Compound & Symmetry & System & Functional & Remark & Result \\
\hline
α-Al2O3 & R-3c & interstitial Ru, net spin 2 μB at charge +4 and 1 μB at charge +3 & DD-r²SCAN & the same atoms are lower as another defect; it has rearranged away from the named sites; an unsure charge correction & (4+/3+) transition level above the valence band 1.91 eV; (4+/3+) transition level below the conduction band 8.24 eV \\
bare Cu(111) surface & - & C atom (bonded to 3 H and C; 2.9 Å above the adsorbate-free surface's top heavy atom) of intact adsorbed AlEt3, surface coverage 1.14 nm⁻² & RPBE ΔSCF on r²SCAN+rVV10 geometries & its lab check passed, but had no case like this & C 1s binding energy (referenced to the Fermi level, calibrated to one measured line) 284.30 eV \\
GaF3(01-12) (5-fold-coordinated site) & - & ligand transfer F* + SiCl2(CH3)2 → Cl* + SiFCl(CH3)2, which hands Cl to a top Ga atom (originally bonded to 5 F), 2.01 nm² supercell & transition-state theory on RPBE//r²SCAN+rVV10 & r2SCAN+rVV10 missed its lab check on barriers & log10 r (r in s⁻¹ per free site) from the gas phase at 1 Torr, 150 °C -10.1; log10 r (r in s⁻¹ per free site) from the gas phase at 1 Torr, 250 °C -8.2; log10 r (r in s⁻¹ per free site) from the gas phase at 1 Torr, 350 °C -6.9 \\
InGaZnO4 in the amorphous phase & - & O atom (bonded to 1 In, 1 Ga and 1 Zn; 3.25 Å from the defect) at an O vacancy (charge 0; the missing O was bonded to 1 In, 1 Ga and 2 Zn; nearest metals Zn at 1.5 Å, Ga at 2.0 Å, Zn at 2.3 Å, In at 2.9 Å and Ga at 3.3 Å) & HSE06 on r²SCAN geometries & such values missed their lab check; a learned potential made the glass & ¹⁷O NMR quadrupolar coupling parameter C_Q 5.23 MHz \\
amorphous In-Ga-Zn oxide (In:Ga:Zn = 1:1:2) & - & O atom (neighbours Zn at 1.94 Å (which has 4 O), In at 2.13 Å (5 O), In at 2.27 Å (4 O), In at 2.38 Å (5 O); 3.78 Å from the defect) at an O vacancy (charge 0; the missing O was bonded to 2 In and 1 Ga; nearest metals In at 2.0 Å, In at 2.4 Å, Ga at 2.6 Å, Zn at 3.1 Å and In at 3.8 Å) & DFT-r2SCAN & not checked against measurements; a learned potential made the glass; with the core hole its sign may differ & initial-state ΔBE(O 1s) vs. the O mean in the defect-free film 0.33 eV; initial-state oxygen 1s core-electron binding energy minus that of the same atom without the defect 0.62 eV \\
bcc W(110)/N-terminated NaCl-type TiN(111) (7 atomic layers)/bcc W(110) stack & - & stacking listed from the bottom, 10:9:10 coincidence supercell, up to 1.3% strain, close-packed rows aligned & DFT-PBEsol & the same calculation in r2SCAN missed its lab check; an idealized interface & work of adhesion Wad of the interface between TiN and the top W layer 5.42 J m-2 \\
(112) facet of tetragonal MoSi2, Si-terminated, with adsorbed CH3O & - & supercell area of 1.24 nm² & optB88-vdW//rev-vdW-DF2 & not checked against measurements; the surface itself rearranges; may be far too high, as forms that rebuild the surface were set aside & ΔEf per adsorbate at θ = 10.5 nm⁻² (ref. CH4(g), H2O(g), H2(g)) 0.15 eV; ΔEf per adsorbate at θ = 11.3 nm⁻² (ref. CH4(g), H2O(g), H2(g)) 0.30 eV; ΔEf per adsorbate at θ = 12.9 nm⁻² (ref. CH4(g), H2O(g), H2(g)) 0.79 eV \\
O vacancy near the interface of SiO2 on Si3N4 & - & 1.5 Å from interface 1 in a-SiO2, coordinated by 2 Si & DFT-HSE06 & one site in one model & total spin moment in charge state 0 0.00 μ_B; d(Si–Si), shortest across the vacancy in the 0 charge state 2.90 Å \\
the reaction CH* → C* + H* on Ir(111) & - & - & r²SCAN+rVV10//rev-vdW-DF2 & not checked against measurements & reaction energy with each species adsorbed separately 0.37 eV \\
gas-phase ion-pair formation e⁻ + BMe2(AsH3) → BMe(AsH3)⁺ + CH3⁻ + e⁻ & - & - & B2GP-PLYP-D3(BJ)//ωB97X-D3(BJ) & not checked against measurements; the neutral has a lower form & 0 K thermochemical threshold energy 10.02 eV \\
parallel bilayer of ZrS2 on H-MoTe2 in AbA AbC stacking & - & stacking written from the bottom layer up, anion sites capitalized, lattice mismatch fully accommodated by strain & r²SCAN+rVV10 & not checked against measurements; rough, as the gap is nearly or fully closed & relative stacking energy (AbA BcA set to zero) 81.43 meV per unit cell; interlayer spacing d (between the facing atomic planes) 3.812 Å; electrostatic potential offset between vacuum plateaus (top minus bottom) -335.2 mV \\
[ZrF(OH)3(H2O)2](aq) + HF(aq) = [ZrF2(OH)2(H2O)2](aq) + H2O & - & - & LC-ωPBE-D3(BJ)/SMD//B3LYP-D4 with no outer waters & not checked against measurements, and ωB97M-V/SMD's mean absolute error on binding constants is 8.1 log units & log Keq at 25 °C 11.9 \\
cubic Y2O3 & Ia-3 & interstitial Au & DFT-r2SCAN & the guest may have taken a host atom's site & nearest-neighbour distance dNN of Au (neighbour: O), charge -1 2.36 Å \\
ZnO:La (P63mc, [La] = 1.2×10²¹ cm⁻³, 2.78% of Zn sites) & - & neutral dopants arranged periodically, fixed undoped r2SCAN cell, without spin-orbit interaction & LAK on r²SCAN geometries & not checked against measurements & valence-band shift ΔEv relative to the undoped crystal, aligned at the host cores -0.006 eV; VBM spectral weight 89 %; La-projected weight of the valence-band edge 0.1 %; shift of the conduction band minimum on doping, referenced to the host atomic cores 0.065 eV; retained spectral weight at the conduction band minimum (CBM) 94 %; projection of the CBM state onto La 1.1 % \\
SiCl3I* → SiCl3* + I* on the Si-terminated TaSi2(10-12) surface & - & - & RPBE//rev-vdW-DF2 & not checked against measurements; the surface itself rearranges & reaction energy with each species adsorbed separately -0.82 eV \\
CH3NC_ad → CH2NC_ad + H_ad on the (010) facet of ScSi terminated by both Sc and Si (axis lengths c < a < b) & - & - & rev-vdW-DF2 & this method missed its lab check & forward activation barrier from the adsorbed reactant 1.04 eV \\
gaseous CuI⁻ & - & doublet, anion of: copper monoiodide & ωB97X-D3(BJ) & - & Cu Hirshfeld charge -0.40 e; I Hirshfeld charge -0.60 e; Hirshfeld spin population on the Cu atom 0.90; Hirshfeld spin population on the I atom 0.10 \\
amorphous indium gallium oxide (2:1 In:Ga) with one O replaced by N & - & O site, originally CN = 3 with r(O–Ga) = 1.87, 1.92 Å and r(O–In) = 2.24 Å, EC − EF = 0, w.r.t. ½N2 and ½O2 & HISS & a learned potential made the glass; not checked against measurements, and a related check on crystals missed; a single hole may be bound too weakly; one site in one model; may include the glass's own relaxation & E_f (q = 0) 4.96 eV \\
the gas-phase silylation MoF6 + Si2H6 → Mo(SiH3)F5 + SiH3F & - & - & ωB97X-D3(BJ) & - & molar activation entropy from infinitely separated reactants along the singlet reaction path at 1 bar and 298 K -166.4 J/(mol K); change in zero-point energy on going from the free reactants to the singlet transition state 11.8 kJ/mol \\
NTa2 & P-31m, #162 & O at a vacancy trap on the Ta sublattice, O neighboring 5 Ta and 2 N, vacancy creation included, reference states: O2(g) for added O, elemental tantalum for removed Ta & PBEsol on rescaled r²SCAN geometries & not checked against measurements & heat of solution without zero-point correction -0.56 eV; solution energy E_sol with r²SCAN ZPE -0.53 eV \\
hydrogenated amorphous SiCN with 21 atomic percent hydrogen (simulated as Si46N32C26H28) & - & one He atom & rev-vdW-DF2 on r²SCAN+rVV10 geometries & not checked against measurements; the glass is a bond-switching model & insertion energy at the most favorable site (from the gas phase, negative when bound, median across 5 cells) -0.03 eV \\
Cl⁻ formation from gaseous NbCl4 by electron-induced ion-pair dissociation, leaving NbCl3⁺ & - & - & PBE0-D3(BJ)//ωB97X-D3(BJ) & not checked against measurements & 0 K thermochemical threshold energy 8.61 eV \\
Si(100)-(2×1), with one F on each dimer atom & - & etch step (*Si)2(*SiF)SiF + CF2(g) → (*Si)2SiF-CF2-*SiF (CF2 inserting into the Si-Si dimer bond), 1.18 nm² cell & rev-vdW-DF2//r²SCAN+rVV10 & not checked against measurements & E_ads of the reactant (negative if bound) -0.28 eV; ΔE_rxn from isolated reactants to product -2.50 eV \\
hydrogenated amorphous SiCN with 39 atomic percent hydrogen (simulated as Si36N22C28H54) & - & reaction Si-C + H2O → Si-OH + H-C of one molecule with one Si-C bond, for one 1.92 Å Si–C bond selected for low transition-state energy, attacked Si coordinated by 2 N and 2 C, leaving C by 1 H and 3 Si, at 93°, 102° and 146° to the breaking bond & r²SCAN+rVV10 & this method missed its lab check on reaction energies; the glass is a bond-switching model & reaction free energy (25 °C, 1 bar of each gas) -0.51 eV; reaction free energy (400 °C, 1 bar of each gas) 0.10 eV; reaction free energy (900 °C, 1 bar of each gas) 0.87 eV \\